DFT results

a-In-Zn-O (cation ratio In:Zn = 5:1), O atom (of a hydroxyl; neighbours Zn at 2.04 Å (which has 4 O), In at 2.20 Å (6 O), Zn at 2.25 Å (4 O); H at 0.965 Å; 0.97 Å from the defect) at interstitial H (charge +1; as a hydroxyl; nearest metals Zn at 2.6 Å, In at 2.7 Å, Zn at 2.8 Å, In at 2.9 Å and In at 3.2 Å)
functional: HSE06 ΔSCF on r²SCAN geometries
remark: a learned potential made the glass; without the cell's charged background, about 0.2 eV higher per unit of positive charge
O 1s XPS binding energy shift vs. the mean over O atoms in the defect-free film: 2.26 eV